{"formula": "ScHf3C2S2", "sg": "P3m1", "case": "(11-20) surface, 8.4 Å film", "xc": "HSE06", "remark": "doubtful: it includes the strain energy of another functional's geometry", "surface energy σ [J/m²]": 2.4}